Simulation summary

When Ag2 Hg1 S3 Se1 Sn1 (Cm) is calculated with r2SCAN+rVV10, the average phonon frequency of the Ag atoms is 69 1/cm, the average phonon frequency of the Hg atoms is 54 1/cm, the average phonon frequency of the Sn atoms is 140 1/cm, the average phonon frequency of the Se atoms is 144 1/cm and the average phonon frequency of the S atoms is 243 1/cm. We ran r2SCAN+rVV10 on K1 Li1 Se3 Ti1 (C2/c) and found that its average phonon frequency of the K atoms is 99 1/cm, its average phonon frequency of the Li atoms is 257 1/cm, its average phonon frequency of the Ti atoms is 237 1/cm and its average phonon frequency of the Se atoms is 126 1/cm. We ran DFT-r2SCAN on BaNi2P4 (Immm) and found that its average phonon frequency of the Ba atoms is 88 1/cm, its average phonon frequency of the Ni atoms is 194 1/cm and its average phonon frequency of the P atoms is 301 1/cm. We ran DFT-r2SCAN on ε-iron monosilicide (P213) and found that its average phonon frequency of the Fe atoms is 252 1/cm and its average phonon frequency of the Si atoms is 322 1/cm. We ran DFT-r2SCAN on Cu1 O8 Tm1 W2 (P2/c) and found that its average phonon frequency of the Tm atoms is 124 1/cm, its average phonon frequency of the Cu atoms is 114 1/cm, its average phonon frequency of the W atoms is 194 1/cm and its average phonon frequency of the O atoms is 463 1/cm. When B1 Hf1 Rh3 (Pm-3m) is calculated with DFT-r2SCAN, the mean phonon frequency is 232 1/cm, the Θ_D from the first moment of the phonon DOS is 446 K, the widest gap in the phonon density of states is 247 1/cm, the zero-point vibrational energy (ZPVE) is 43.2 meV/atom and the constant-volume specific heat (Cv, 298 K) is 0.217 J g⁻¹ K⁻¹. We ran r2SCAN+rVV10 on Hg1 Mg1 Se2 (Cm) and found that its average phonon frequency of the Mg atoms is 222 1/cm, its average phonon frequency of the Hg atoms is 64 1/cm and its average phonon frequency of the Se atoms is 136 1/cm. We ran DFT-r2SCAN on O6 Ti1 Y2 Zn1 (R3) and found that its average phonon frequency of the Y atoms is 181 1/cm, its average phonon frequency of the Zn atoms is 170 1/cm, its average phonon frequency of the Ti atoms is 327 1/cm and its average phonon frequency of the O atoms is 417 1/cm. When Bi2 Se5 Sr2 (P-3m1) is calculated with r2SCAN+rVV10, the average phonon frequency of the Sr atoms is 122 1/cm, the average phonon frequency of the Bi atoms is 71 1/cm and the average phonon frequency of the Se atoms is 122 1/cm. When Ag1 O6 Pt1 Sr2 (P21/c) is calculated with DFT-r2SCAN, the average phonon frequency of the Ag atoms is 146 1/cm, the average phonon frequency of the Sr atoms is 132 1/cm, the average phonon frequency of the Pt atoms is 179 1/cm and the average phonon frequency of the O atoms is 358 1/cm. When Al3 H6 K1 O14 S2 (R-3m) is calculated with DFT-r2SCAN, the average phonon frequency of the K atoms is 148 1/cm, the average phonon frequency of the Al atoms is 420 1/cm, the average phonon frequency of the H atoms is 1721 1/cm, the average phonon frequency of the S atoms is 702 1/cm and the average phonon frequency of the O atoms is 519 1/cm. When Ba1 O1 Sn1 Te1 (Pnma) is calculated with r2SCAN+rVV10, the average phonon frequency of the Ba atoms is 94 1/cm, the average phonon frequency of the Sn atoms is 104 1/cm, the average phonon frequency of the O atoms is 347 1/cm and the average phonon frequency of the Te atoms is 82 1/cm. We ran DFT-r2SCAN on KMnP (P4/nmm) and found that its average phonon frequency of the K atoms is 125 1/cm, its average phonon frequency of the Mn atoms is 170 1/cm and its average phonon frequency of the P atoms is 236 1/cm. When alpha-dimagnesium tricarbide is calculated with DFT-r2SCAN, the average phonon frequency of the Mg atoms is 280 1/cm and the average phonon frequency of the C atoms is 678 1/cm. We ran DFT-r2SCAN on Cd1 O5 Zn4 (I-4m2) and found that its average phonon frequency of the Cd atoms is 122 1/cm, its average phonon frequency of the Zn atoms is 182 1/cm and its average phonon frequency of the O atoms is 437 1/cm. We ran DFT-r2SCAN on Au1 Cu1 Ga2 O4 (P-6m2) and found that its average phonon frequency of the Cu atoms is 165 1/cm, its average phonon frequency of the Au atoms is 106 1/cm, its average phonon frequency of the Ga atoms is 235 1/cm and its average phonon frequency of the O atoms is 486 1/cm. When O8 Pb2 Te1 U1 (P21/c) is calculated with DFT-r2SCAN, the average phonon frequency of the Pb atoms is 75 1/cm, the average phonon frequency of the U atoms is 158 1/cm, the average phonon frequency of the Te atoms is 249 1/cm and the average phonon frequency of the O atoms is 398 1/cm. We ran r2SCAN+rVV10 on Pb1 Pu1 Rb2 Se4 (P2/m) and found that its mean phonon frequency is 97 1/cm, its Θ_D from the first moment of the phonon DOS is 187 K, its widest gap in the phonon density of states is 0 1/cm, its zero-point vibrational energy (ZPVE) is 18.1 meV/atom and its constant-volume specific heat (Cv, 298 K) is 0.208 J g⁻¹ K⁻¹. When Ba2 F6 O1 Ru1 (Cc) is calculated with DFT-r2SCAN, the average phonon frequency of the Ba atoms is 98 1/cm, the average phonon frequency of the Ru atoms is 269 1/cm, the average phonon frequency of the O atoms is 484 1/cm and the average phonon frequency of the F atoms is 261 1/cm. When Ca1 In2 Mg1 (Fm-3m) is calculated with DFT-r2SCAN, the mean phonon frequency is 121 1/cm, the Θ_D from the first moment of the phonon DOS is 232 K, the widest gap in the phonon density of states is 54 1/cm, the zero-point vibrational energy (ZPVE) is 22.5 meV/atom and the constant-volume specific heat (Cv, 298 K) is 0.328 J g⁻¹ K⁻¹. When inverse spinel nickel gallium oxide (P4122) is calculated with r2SCAN+U, the average phonon frequency of the Ni atoms is 246 1/cm, the average phonon frequency of the Ga atoms is 245 1/cm and the average phonon frequency of the O atoms is 485 1/cm. We ran DFT-r2SCAN on half-Heusler ZrPtSn and found that its average phonon frequency of the Zr atoms is 184 1/cm, its average phonon frequency of the Pt atoms is 120 1/cm and its average phonon frequency of the Sn atoms is 147 1/cm. When Ga2 O12 Ru1 Sr6 (C2/m) is calculated with DFT-r2SCAN, the mean phonon frequency is 287 1/cm, the Θ_D from the first moment of the phonon DOS is 551 K, the widest gap in the phonon density of states is 15 1/cm, the zero-point vibrational energy (ZPVE) is 53.4 meV/atom and the constant-volume specific heat (Cv, 298 K) is 0.455 J g⁻¹ K⁻¹. When Cu1 Fe1 La1 O6 (P1) is calculated with r2SCAN+U, the average phonon frequency of the La atoms is 128 1/cm, the average phonon frequency of the Cu atoms is 256 1/cm, the average phonon frequency of the Fe atoms is 252 1/cm and the average phonon frequency of the O atoms is 399 1/cm.